Simulation summary

1. bare C54-TiSi2(001), surface Ti atom (bonded to 8 Si, and to Cl and Hf of the adsorbate; level with the adsorbate-free surface's top heavy atom; one of 2 alike) beside intact adsorbed HfCl4, coverage 0.64 per nm²: r²SCAN on r²SCAN+rVV10 geometries (remark: the thin slab distorts; the surface is metastable, as it has a lower form; partly dissociated, with a bond stretched by over 18%) ground-state QTAIM charge of Ti 1.32 e, Q_Bader of Ti (final state, incl. core-hole charge) 0.92 e
2. a free-standing (001) film of 6 cation layers cut from tetragonal (P42/nmc) ZrO2, indexed on a 3.6 × 3.6 × 5.2 Å cell, with 2 NH3 taken up on each face per 26 Å² cell: LDA on r²SCAN+rVV10 geometries (remark: not checked against measurements; it may have no barrier to the lower form; only metastable) surface energy per unit area (mean of both faces, relative to the crystal and free NH3 at 0 K) 0.2 J/m^2, formation energy relative to monoclinic P21/c bulk and gas-phase NH3 at 0 K 108.2 meV per cation, total-energy change on adsorption per NH3 added to the pristine slab (negative if stabilizing) -1.182 eV
3. gaseous SnF4(py), name: tetrafluoro(pyridine)tin: ωB97X-D3(BJ) E_ZPE 2.736 eV
4. Pd5InP (space group No. 123), r2SCAN-relaxed structure: HSE06 + Boltzmann transport with a constant mean free path (remark: the same calculation in r2SCAN missed its lab check; a component's sign depends on the scattering that is assumed) low-field Hall coefficient R0 for H ∥ a at T = 295 K -3.03 ×10⁻¹⁰ m³/C, initial slope dρ_H/dB of the ordinary Hall resistivity at 295 K for B ∥ c (negative if electron-like) 5.30 ×10⁻¹⁰ m³/C, directional mean of the ordinary Hall coefficient for ωcτ ≪ 1 at 295 K (RH < 0 for electrons) -0.255 ×10⁻¹⁰ m³/C
5. two-atom system of uncharged B and As in free space, lowest electronic state found, classical scattering, repulsive part of the potential, vs. center-of-mass energy: scalar-relativistic CCSD(T) (remark: not checked against measurements) transport cross section at 100 eV 2.12 Å², transport cross section at 300 eV 1.13 Å², transport cross section at 1000 eV 0.517 Å², transport cross section at 3000 eV 0.206 Å²
6. charge-compensated Bi-doped tetragonal Hf0.5Zr0.5O2 (P42/nmc) with Bi on 12.5% of cation sites and vacancies on 3.12% of O sites, zero stress, one Hf14Zr14Bi4O62 special quasirandom structure (SQS): hybrid DFT (HSE06) (remark: the same calculation in r2SCAN+rVV10 missed its lab check; the tetragonal cell is distorted, and is tetragonal only on average) average clamped static dielectric constant 35.9, smallest eigenvalue of the static εr tensor at zero strain change 23.3, intermediate principal low-frequency dielectric constant at constant strain, ionic plus electronic 36.5, maximum principal value of the clamped static dielectric tensor (constant strain) 47.7
7. ferroelectric Pca2_1 Hf0.5Zr0.5O2(001) film sandwiched between W(110) electrodes under short-circuit conditions, 8 cation planes thick, ordered alloy, bcc W strained to fit the film, abrupt single-domain model, polarization counted from cubic fluorite, with 1/6 O removed for each outermost cation at its top interface, polarized toward the top interface: HSE06 band edges on the r²SCAN+rVV10 line-up (remark: this method missed its lab check) electron SBH at the interface on the tail side of the polarization vector 2.04 eV, φBn at the interface where P points from the film into the electrode 2.18 eV, hole barrier height for polarization directed away from the interface 3.74 eV, p-type SBH (polarization into the interface) 3.60 eV
8. native copper oxide modeled as Cu2O(100) with 5.6 bridging OH nm⁻², reaction [C4H9O3P]H* + MoCl5 → [C4H9O3P]MoCl4* + HCl at a full inhibitor layer of butylphosphonic acid (bound by BuPO3H2 + OH* → PC4H10O3* + H2O; 5.6 per nm²), less one molecule per cell,, 1.43 nm² slab cell, gas phase at 10 Pa: transition-state theory on rev-vdW-DF2//r²SCAN+rVV10 (remark: not checked against measurements; from a constrained structure, not a true saddle; its electronic state is in doubt; the adsorbed precursor is ionized, so this holds only at about one per cell; the reference layer relaxed to a lower form; the true top may be higher; with estimated vibrations) log₁₀ of the net reaction rate per surface site (s⁻¹) at 250 °C, side reactions ignored -13.5, log₁₀ of the net reaction rate per surface site (s⁻¹) at 400 °C, side reactions ignored -10.7, log₁₀ of the net reaction rate per surface site (s⁻¹) at 550 °C, side reactions ignored -8.9
9. bare Ru(0001), Cl atom (in Cl3MoO; bonded to Mo, and to Ru of the surface) of the adsorbed product of the step MoOCl4 → MoOCl3* + Cl*, coverage 0.99 per nm²: r²SCAN+rVV10 (remark: the product may have lower forms) internuclear distance of the chlorine-molybdenum bond 2.37 Å, Cl–Ru(surf) bond length 2.43 Å, height h above the top non-H atom of the adsorbate-free slab 2.5 Å
10. bare Ag(111) following chlorine adsorption, 6.9 × 10¹⁴ cm⁻² Cl added, removal of one surface atom as Ag(g), surface unit cell of 0.86 nm²: rev-vdW-DF2//r²SCAN+rVV10 (remark: not checked against measurements; an upper bound) E_removal (easiest site found, any ligands from the surface) 2.79 eV
11. the first transition state in the aqueous cleavage of the Si-Ge bond of Si(GeH3)2(OH)-GeH3 (a cluster model of SiGe) by HF, 3 further explicit waters, etchant at 1 mol/L, associative path; at this point: Si-F forms and 2 H transfers: B3LYP-D4/C-PCM length of the Si–Ge bond to the leaving group 2.491 Å, magnitude of the imaginary wavenumber 305 cm^-1, bond-forming Si–F distance 1.922 Å, angle of the bond being formed to the leaving-group bond 174 °
12. bare Mo(110) surface, intact adsorbed CoCp2, θ = 0.89 nm⁻²: r²SCAN on r²SCAN+rVV10 geometries (remark: partly dissociated, with a bond stretched by over 18%) work function with the adsorbate present 3.44 eV
13. the reaction TiI* → Ti* + I* on Al-terminated γ-TiAl(110): RPBE//rev-vdW-DF2 (remark: this method puts whole depositions too far uphill) reaction energy at infinite separation of the adsorbed species 0.87 eV
14. 4H-carborundum (space group No. 186), Sc-on-Si substitution, polytype 4H, cubic (k) Si site, charge state -1, direction-averaged, carrier scattering of phonons omitted: PBEsol (partly with r²SCAN force constants) + T-matrix and Boltzmann transport (remark: the same calculation in r2SCAN missed its lab check on dopants that give free carriers; the defect's scattering is probably a little low; from a small supercell, whose images affect the defect strongly) critical defect concentration for a 10% drop in κL at 300 K 3.5e+18 cm⁻³, critical defect concentration for a 50% drop in κL at 300 K 8.2e+19 cm⁻³
15. ScAl7N8 (space group No. 8), Fe-on-Sc substitution, ordered alloy: DD-RSH-CAM (remark: a charge may not be stable; this method missed its lab check) highest stable charge q 2 e
16. K4Au7Ge2 (space group No. 166), r2SCAN-relaxed structure: LAK + Boltzmann transport with a constant mean free path (remark: the same calculation in r2SCAN missed its lab check) 295 K Hall concentration (unsigned, from the mean Hall coefficient) 0.606 ×10²² cm⁻³, μH(295 K) per nm of mean free path 2.43 cm²/Vs
17. N at the Cu/TaN coincidence phase boundary, (111) plane of Cu against the Ta-terminated (0001) plane of WC-type TaN, A = 0.66 nm² per solute, coincidence lattice of 4:3 surface meshes, azimuthal rotation 30°, TaN strained by -0.6% and -0.6%: DFT (PBEsol) (remark: not checked against measurements; an idealized interface, with no sites tried inside the TaN) E_seg at the most stable segregation site, relative to an interstitial site in bulk Cu (negative if bound) -2.70 eV
18. amorphous In-Ga-Zn oxide (In:Ga:Zn = 3:1:1), O atom (bonded to 3 In at 2.08 to 2.16 Å), defect-free, quenched sample 3: HSE06 on r²SCAN geometries (remark: such values missed their lab check; a learned potential made the glass) C_Q(¹⁷O) 5.58 MHz
19. KNbO3 with the perovskite structure, (001) film at +1% biaxial strain, space group Amm2: DFT (LDA) (remark: not checked against measurements) elastic strain energy relative to the stress-free state 6.3 meV per formula unit, average in-plane normal stress (positive in tension) 2.1 GPa
20. gas-phase reaction SbH2(tBu) → SbH + isobutane: transition-state theory on CCSD(T)//PBE0-D3(BJ) (remark: not checked against measurements; the products need a change of spin) decadic logarithm of k∞ in s⁻¹ at a temperature of 200 °C -6.1, decadic logarithm of k∞ in s⁻¹ at a temperature of 300 °C -2.7, decadic logarithm of k∞ in s⁻¹ at a temperature of 400 °C -0.3
21. α-cristobalite SiO2(101) with a surface fluorine density of 4.9 nm⁻², etch step (*O)3SiF + H(g) → (*O)2SiHF + *O• (H• breaking the Si-O back bond, from the Si side), 1.63 nm² supercell: RPBE//r²SCAN+rVV10 (remark: not checked against measurements) adsorption energy E_ads before reaction (negative = exothermic) 0.07 eV, reaction energy ΔEr (product relative to isolated reactants) 1.61 eV
22. cubic indium sesquioxide, S-on-O substitution, spin magnetic moments of 1 and 0 μB in charge states +1 and 0, respectively: r²SCAN + one-dimensional multiphonon theory with HSE06 coupling (remark: one charge is never the lowest (negative U); the host also self-traps holes; from an extrapolated curve; such values missed their lab check badly, and real capture can be far faster) hole capture cross-section σp at 300 K via direct multiphonon emission, defect charge q = 0 before capture 1.3e-15 cm²
23. antipolar orthorhombic (Pbca) Hf0.5Zr0.5O2 doped with 6.25 cat.% Ce, epitaxially strained to the (111) plane of the polar phase at +3% biaxial strain, in its own lowest-energy orientation, single Hf15Zr15Ce2O64 SQS: DFT (PBEsol) (remark: not checked against measurements) shortest cell edge in the pseudocubic setting 5.115 Å, length of the middle pseudocubic axis 5.137 Å, longest pseudocubic lattice constant 5.310 Å
24. amorphous In-Zn oxide (In:Zn = 1:5), O vacancy (charge +1): HSE06 on r²SCAN geometries (remark: not checked against measurements; a learned potential made the glass; such forms are almost never the stable ones; most sites may ionize in a larger cell) SD of the complete ESR hyperfine pattern from In, Ga and H (11-site average) 120.6 mT, narrowest overall EPR linewidth (standard deviation) from In, Ga and H hyperfine interactions across 11 sites 2.6 mT, rms width of the whole ESR spectrum from In, Ga and H hyperfine splittings (largest of 11 sites) 425.8 mT, SD (1σ) of the rms width of the whole EPR hyperfine pattern (In, Ga and H nuclei, 11 sites) 146.9 mT